First-principles data

Task: estimate the Boltzmann equation in r²SCAN result for HfLu2O5 (space group Cmcm, #63) (temperature: 300).
Answer: mean lattice thermal conductivity in r2SCAN at 300 K 12.2 W/(m K), lattice thermal conductivity in its worst direction at 300 K by the Boltzmann equation in r2SCAN 8.85 W/(m K), ratio of the best direction's lattice thermal conductivity to the worst's at 300 K by the Boltzmann equation in r2SCAN 1.68, mean width of the phonons, as a share of their frequency, at 300 K by the Boltzmann equation in r2SCAN 1.57 % and share of the lattice thermal conductivity that is tunnelling between modes at 300 K by the Boltzmann equation in r2SCAN 2.57 %

Q: What does PET-OMat, anharmonic (SCPH), on a structure that the potential relaxed and DFT didn't give for BiSn4PTe4 (space group I4) (temperature: 300)?
A: The lowest static frequency in the superlattice at 300 K by SCPH in a learned potential is 20 cm⁻¹, the static frequency of the softest mode that doubles the cell at 300 K by SCPH in a learned potential is 25 cm⁻¹, the anharmonicity σ, with zero-point motion, at 300 K by SCPH in a learned potential is 0.35, the vibrational free energy at 300 K by SCPH in a learned potential is -77.9 meV per atom, the temperature from which it is stable by SCPH in a learned potential is 0.0 K and the anharmonicity σ, without zero-point motion, at 300 K by SCPH in a learned potential is 0.34.